DFT results

At the BEEF-vdW on rev-vdW-DF2 geometries level, an ordered monolayer of the sulfonic acid C4H10O3S (R-SO3H → RSO3* + ½ H2, R = butyl) on bare Cu(111) (3.64 molecules per nm², 1 per cell) (remark: this kind of calculation missed its lab check; such changes were mostly too negative) shows an overlayer-induced change in work function ΔW of 0.15 eV.